Calculated properties

Compound & Case & Functional & Remark & Result \\
\hline
Si dangling bond back-bonded to two Si and one O near the SiO2/Si(001) interface & 1.2 Å into the Si from interface 1, total charge 0, reaction: Si• + H2O → Si-OH + H & r2SCAN+rVV10 & one path at one site in one model; the released atom ends up bonded, not free; an end point may not be fully relaxed; more than one step, with one saddle converged; not checked against measurements & saddle-point energy relative to the neutral dangling bond and H2O at infinite separation 0.04 eV \\
a Si dangling bond (backed by two Si and one O) near the interface of Al2O3 on Si(001) & 0.6 Å into the Si from interface 1, the upper (001) face of Si against Al2O3, total charge 0, reaction: Si• + H2O → Si-OH + H & RPBE & one path at one site in one model; the released atom ends up bonded, not free; an end point may not be fully relaxed; more than one step, with one saddle converged; not checked against measurements & saddle-point energy relative to the neutral dangling bond and H2O at infinite separation 0.73 eV \\
Ga dangling bond with two As and one O back-bond near the Al2O3/Ga-terminated GaAs(001) interface & 0.5 Å into the GaAs from interface 2, the lower cation-terminated (001) face of GaAs against Al2O3, total charge 0, reaction: Ga• + H2O → Ga-OH + H & LC-ωPBE & one path at one site in one model; the released atom ends up bonded, not free; not checked against measurements & saddle-point energy relative to the neutral dangling bond and H2O at infinite separation 0.56 eV \\
Ga dangling bond back-bonded to three N atoms near the interface of Si3N4 on the polar faces of GaN & 0.6 Å into the GaN from interface 1, the Ga face, (0001), of GaN against Si3N4, total charge 0, reaction: Ga• + H2O → Ga-OH + H & HISS & one path at one site in one model; the bonds that change differ from those named; the released atom ends up bonded, not free; not checked against measurements & saddle-point energy relative to the neutral dangling bond and H2O at infinite separation 0.85 eV \\
Si dangling bond with mixed back-bonding (two C, one N) near nitrided-SiO$_{2}$-covered 4H-SiC(11$\bar{2}$0) & 0.6 Å into the 4H-SiC from interface 1, total charge 0, reaction: Si• + H2O → Si-OH + H & HISS & one path at one site in one model; an end point may not be fully relaxed; more than one step, with one saddle converged; not checked against measurements & saddle-point energy relative to the neutral dangling bond and H2O at infinite separation 1.23 eV \\
Si dangling bond back-bonded to three Si atoms near the HfO2/Si(001) interface & 0.7 Å into the Si from interface 2, the lower (001) face of Si against HfO2, total charge 0, reaction: Si• + H2O → Si-OH + H & HSE06 hybrid DFT & one path at one site in one model; the released atom ends up bonded, not free; an end point may not be fully relaxed; more than one step, with one saddle converged; not checked against measurements & saddle-point energy relative to the neutral dangling bond and H2O at infinite separation -0.25 eV \\
a Si dangling bond (backed by three Si) near the interface of SiO2 on Si0.75Ge0.25(001) strained to Si & 0.8 Å into the Si0.75Ge0.25 from interface 2, total charge 0, reaction: Si• + H2O → Si-OH + H & HISS & one path at one site in one model; the bonds that change differ from those named; the released atom ends up bonded, not free; not checked against measurements & saddle-point energy relative to the neutral dangling bond and H2O at infinite separation 1.17 eV; E_FS − E(DB⁰) − E(H2O, gas) 0.08 eV \\
O₂Ge≡Ge• centre near the GeO2/Ge(001) interface, model 2 & 1.1 Å into the amorphous GeO2 from interface 1, total charge 0, reaction: Ge• + H2O → Ge-OH + H & r2SCAN+rVV10 & one path at one site in one model; the released atom ends up bonded, not free; an end point may not be fully relaxed; more than one step, with one saddle converged; not checked against measurements & saddle-point energy relative to the neutral dangling bond and H2O at infinite separation 1.03 eV \\
Ge dangling bond back-bonded to two Ge and one O near the SiO2/Ge(001) interface & 0.6 Å into the Ge from interface 1, total charge 0, reaction: Ge• + H2O → Ge-OH + H & HSE06 hybrid DFT & one path at one site in one model; the bonds that change differ from those named; the released atom ends up bonded, not free; an end point may not be fully relaxed; not checked against measurements & saddle-point energy relative to the neutral dangling bond and H2O at infinite separation 1.11 eV; E_FS − E(DB⁰) − E(H2O, gas) 0.83 eV \\
a Si dangling bond (backed by two Si and one O) near the interface of HfSiO4 on Si(001) & 0.6 Å into the Si from interface 2, the lower (001) face of Si against HfSiO4, total charge 0, reaction: Si• + H2O → Si-OH + H & HISS & one path at one site in one model; the bonds that change differ from those named; the released atom ends up bonded, not free; not checked against measurements & saddle-point energy relative to the neutral dangling bond and H2O at infinite separation 0.54 eV \\
a Ga dangling bond (backed by three N) near the interface of Si3N4 on the polar faces of Al0.25Ga0.75N & 0.6 Å into the Al0.25Ga0.75N from interface 1, the metal face, (0001), of Al0.25Ga0.75N against Si3N4, total charge 0, reaction: Ga• + H2O → Ga-OH + H & RPBE & one path at one site in one model; the bonds that change differ from those named; a higher saddle may be missing; not checked against measurements & saddle-point energy relative to the neutral dangling bond and H2O at infinite separation 1.56 eV \\
threefold-coordinated Si atom with one dangling bond and three C neighbours, near the interface between Al2O3 and 4H-SiC(0001) & 0.8 Å into the 4H-SiC from interface 1, the Si face, (0001), of 4H-SiC against Al2O3, total charge 0, reaction: Si• + H2O → Si-OH + H & r2SCAN meta-GGA & one path at one site in one model; an end point may not be fully relaxed; more than one step, with one saddle converged; not checked against measurements & saddle-point energy relative to the neutral dangling bond and H2O at infinite separation 0.09 eV \\